Simulation summary

Ta3S2 (I4/mmm, #139) by optB86b-vdW → calculated E_g 0.00 eV
RuCuAl2 (Fm-3m) by PBEsol+SOC → DOS within ~0.2 eV of E_F 0.403 states/eV per atom
LiNbO2 (P63/mmc), +2% biaxial strain in the (10-10) plane by HISS → lowest zone-center optical phonon frequency (negative if imaginary) 58.93 1/cm
CoIrNb (P63/mmc, #194), at 8 GPa by DFT-LDA → atomic volume 13.1 Å³ per atom
Ni5Co (P4/mmm, #123) by mBEEF → calculated E_g 0.00 eV
ruarsite (RuAsS) (P21/c) by r2SCAN meta-GGA → lowest zone-center optical phonon frequency (negative if imaginary) 143.5 1/cm
Rb2TeBr4I2 (I4/m, #87) by HSE06 hybrid DFT → C13 5.59 GPa, C33 13.92 GPa, C44 3.83 GPa, polycrystalline Poisson's ratio ν (Hill average) 0.291, polycrystalline longitudinal elastic wave velocity v_l 1.747 km/s, transverse elastic wave velocity in the polycrystal 0.949 km/s
CdSn2S2Se (P3m1, #156), on the lattice of Pb2CdS2Se by HSE12 → calculated smallest direct gap 0.918 eV